a-InGaZnO (In:Ga:Zn = 4:2:3), O atom (bonded to 3 In and 1 Ga at 1.84 to 2.39 Å), quenched sample no. 1, free of defects
functional: r2SCAN with semicore states
remark: such values missed their lab check; a learned potential made the glass
¹⁷O quadrupolar coupling constant C_Q: -2.67 MHz

gas-phase reaction e + CaCl → Cl⁺ + Ca + 2e
functional: ωB97M-V//ωB97X-D3(BJ)
remark: not checked against measurements
thermodynamic threshold (T = 0 K): 17.05 eV

isolated neutral C–Kr diatomic system, in the lowest electronic state located
functional: scalar-relativistic r2SCAN
HOMO energy at 0.125 Å: -3.62 eV
HOMO energy at 0.15 Å: -3.57 eV
HOMO energy at 0.2 Å: -2.65 eV
HOMO energy at 0.25 Å: -2.98 eV
HOMO energy at 0.3 Å: -3.18 eV
HOMO energy at 0.35 Å: -3.64 eV

a 3-atom Mo cluster on α-cristobalite SiO2(101) with 4.9 Si-CH3 per nm², lowest form found, unreacted with the surface
functional: r2SCAN+rVV10
remark: this method missed its lab check; rests on an intact structure that is metastable against reacting with the surface
per-atom dissociation energy of the supported cluster into isolated adatoms: 1.47 eV
E_detach (one atom to an isolated adatom): 1.81 eV
energy per atom relative to the bulk metal: 4.28 eV
average energy per atom needed to remove all atoms of the cluster from the surface to vacuum as free atoms: 1.71 eV

NiSc in Pm-3m, r2SCAN-relaxed structure
functional: PBEsol + Boltzmann transport with a constant mean free path
remark: the same calculation in r2SCAN missed its lab check
295 K Hall concentration (unsigned, from the mean Hall coefficient): 12.5 ×10²² cm⁻³
Hall mobility μ_H at 295 K per nanometer of mean free path: 0.692 cm2/V·s

underdense amorphous InGaZnO4 of density 5.24 g/cm³, Zn atom (bonded to 4 O at 1.88 to 2.00 Å), quenched sample no. 1, free of defects
functional: r²SCAN
remark: such values missed their lab check; a learned potential made the glass
⁶⁷Zn quadrupole coupling C_Q (eQV_zz/h): -16.1 MHz
EFG tensor asymmetry: 0.24

zinc-blende AlP in F-43m, aluminum-site cobalt, defect conc. 1E20/cm3, q = -1, 3 unpaired e⁻, excl. free-carrier scattering
functional: r2SCAN + T-matrix and Boltzmann transport
remark: this method missed its lab check on dopants that give free carriers; the defect's scattering is probably a little low; leaves out scattering by the defect's spin or reorientation
mode-averaged phonon-defect scattering rate at ν = 1 THz: 0.070 ns⁻¹
mode-averaged phonon-defect scattering rate at ν = 1.5 THz: 0.42 ns⁻¹
mode-averaged phonon-defect scattering rate at ν = 2 THz: 1.8 ns⁻¹
mode-averaged phonon-defect scattering rate at ν = 3 THz: 24 ns⁻¹
mode-averaged phonon-defect scattering rate at ν = 4 THz: 60 ns⁻¹
mode-averaged phonon-defect scattering rate at ν = 6 THz: 50 ns⁻¹

aluminum substituting for indium near the interface of amorphous HfO2 on amorphous In3GaZn2O8, 3.3 Å into the a-In3GaZn2O8 from interface 1
functional: HSE06
remark: one site in one model; shallow levels aren't counted; includes a wider rearrangement of the stack
equilibrium trap charge state with E_F at E_v of a-In3GaZn2O8: 2 e
thermodynamically stable charge state for E_F at the a-In3GaZn2O8 CBM: 0.00 e

scission of surface-bound SiI3CH2CHCH2 into surface-bound CH2CHCH2 and SiI3 on the Ni/Si termination of NiSi(111)
functional: harmonic transition-state theory on r2SCAN+rVV10//rev-vdW-DF2
remark: the same calculation in rev-vdW-DF2 missed its lab check on barriers
log10 k_fwd (s⁻¹) at 200 °C: -1.8
log10 k_fwd (s⁻¹) at 300 °C: 1.0
log10 k_fwd (s⁻¹) at 400 °C: 3.0
log10 of the reverse rate coefficient in s⁻¹ per surface site at 300 °C, for unit coverages of the reacting species: -13.0
log10 of the reactive sticking coefficient at 300 °C: -0.8

surface reaction Mo(OH)Cl4_ads → MoCl4_ads + OH_ads on tetragonal MoSi2(112), Si termination
functional: rev-vdW-DF2
remark: this method missed its lab check; no saddle was found on the path; further bonds break past the saddle
energy barrier of the proposed pathway from the adsorbed reactant: 0.00 eV

Ir in Fm-3m, free-standing 1.24 nm diameter [110] nanowire, 23 atoms per repeat
functional: RPBE on rescaled r2SCAN geometries
remark: this method missed its lab check on elements' work functions
workfunction ϕ: 5.12 eV

V/o-Hf0.5Zr0.5O2/V stack in short circuit ((001)-oriented Pca2_1 film, (110)-oriented metal), MFM stack with abrupt interfaces, single-domain ordered-alloy FE of 8 cation layers, BCC vanadium strained to the FE lattice, P counted from nonpolar cubic fluorite
functional: PBEsol with a finer k-mesh on r2SCAN+rVV10 geometries
remark: the same calculation in HSE06 missed its lab check
electron Schottky barrier height with polarization pointing away from the interface: 0.90 eV
electron barrier height for polarization directed toward the interface: 0.47 eV
Schottky barrier for holes Φ_Bp (P away from the contact): 3.14 eV
hole SBH at the interface on the head side of the polarization vector: 3.56 eV